First-principles data

WMoRh2 (space group Cmmm)
functional: PBEsol
ρ(300 K): 7 uOhm cm

TiNbPd4 (space group Pmmm)
functional: PBEsol
ρ(300 K): 17 uOhm cm

MoVN2 (space group P-6)
functional: PBEsol
ρ(300 K): 12 uOhm cm

TiRhCu2 (space group I4/mmm)
functional: PBEsol
ρ(300 K): 18 uOhm cm

TiNbNi (space group Fmmm)
functional: r2SCAN
ρ(300 K): 66 uOhm cm

TaRu3 (space group I4/mmm), in the WRu3 lattice
functional: PBEsol
ρ(300 K): 14 uOhm cm

W2Ti (space group Cmmm)
functional: r2SCAN
ρ(300 K): 17 uOhm cm

TiWGe2Si2 (space group C2)
functional: r2SCAN
ρ(300 K): 51 uOhm cm

SrAu2Ge2 (space group I4/mmm)
functional: r2SCAN
ρ(300 K): 24 uOhm cm

LaAuGa (space group Imm2)
functional: PBEsol
ρ(300 K): 40 uOhm cm

AuInSn (space group P63mc)
functional: PBEsol
ρ(300 K): 21 uOhm cm

CaSrAgGa (space group F-43m)
functional: PBEsol
ρ(300 K): 29 uOhm cm